2H-CuScO2 (P63/mmc) by PBEsol0 → theoretical band gap 4.06 eV; vs observed: CuScO2 (phase not stated): optical gap = 3.3 eV